Calculated properties

wurtzite aluminum nitride (#186), rhenium dopant on an aluminum site, N↑ − N↓ equivalent to 0 μB at q = +4 and 1 μB at q = +3 | HISS (remark: an unsure charge correction; such values missed their lab check) | emission FWHM at 0 K for electron capture in charge state +4: 0.58 eV
corundum (alumina), cobalt dopant on an aluminum site, spin state with total moment 0 μB for defect charge 0 and 1 μB for defect charge -1, metastable form of the defect at charge -1 | HISS (remark: a lower electronic state was found; such values missed their lab check) | emission FWHM at 0 K for electron capture in charge state 0: 0.85 eV | spectral width of the emission at T = 0 K (h⁺ capture, initial q = -1): 0.80 eV